Compound & Space group & Case & Functional & Remark & Result \\
\hline
LaTaO$_{4}$ (lanthanum tantalate) & C2/m & - & r²SCAN & - & density 6.360 g/cm^3; mean NN distance 1.998 Å; lattice constant a 14.03 Å; cell parameter along the b axis 4.000 Å; lattice constant c 7.424 Å; lattice angle β of the conventional cell 105.7 degrees \\
SnPb$_{3}$MgSe$_{5}$ & R3m & - & HSE & - & electron band mass 0.23 m_e \\
Hf3Ag & P4/mmm & - & HSE12s & - & incompressibility 107 GPa \\
HfZr3Cl8 & R3m & - & r²SCAN+rVV10 & - & electron band mass 0.72 m_e \\
Zn$_{2}$V$_{2}$C & R$\bar{3}$m & - & HSE & - & density of states within about 0.2 eV of the Fermi energy 0.368 states/eV per atom; G$_{Hill}$ 36.11 GPa; VRH Young's modulus 98.88 GPa; elastic stiffness c11 233.1 GPa; elastic stiffness c12 150.1 GPa; elastic stiffness c13 46.32 GPa \\
Ga$_{6}$ZnIn & P4/mmm & - & HSE & - & computed energy gap 0.00 eV \\
ordered Ca$_{2}$AsCl$_{0.5}$I$_{0.5}$ & R$\bar{3}$m & - & GGA-PBEsol & - & Debye characteristic temperature from elastic data 263.5 K \\
ordered Mg$_{0.25}$Cd$_{0.75}$Te & Pmm2 & +1.2% shear strain between [001] and [010] & r²SCAN & - & E$_{strained}$ − E$_{unstrained}$ 0.306 meV per atom; stress in shear 0.234 GPa \\
AsP$_{7}$ & P1 & - & HSE06+D3(BJ) & doubtful: it includes the strain energy of another functional's geometry & mixing enthalpy (reference states: P and As, both in space group Cmce) 16.28 meV per atom \\
CuLaBaS$_{4}$ & I4mm & - & r²SCAN & - & density of states within about 0.2 eV of the Fermi energy 0.354 states/eV per atom \\
Cd$_{6}$Si$_{2}$N & Fm$\bar{3}$m & on the lattice of Mg6Si2N & HSE & - & computed energy gap 0.00 eV \\
CrB-type PdZr & - & - & LDA & - & lowest zone-center optical phonon frequency (negative if imaginary) 107.9 cm^-1 \\
CaO$_{2}$ (calcium peroxide) & Pna2$_{1}$ & - & vdW-DF-cx & - & computed energy gap 3.48 eV \\
K$_{2}$Ca$_{2}$SbBi & P4mm & - & rev-vdW-DF2 & - & heat of formation -0.78 eV atom⁻¹ \\
ZrY$_{2}$P$_{3}$ & Fmmm & - & LDA & - & density of states within about 0.4 eV of the Fermi energy 0.289 states/eV per atom \\
PbLi$_{2}$GeCl$_{6}$ & R3 & - & r²SCAN+rVV10 & - & heat of formation -1.54 eV atom⁻¹ \\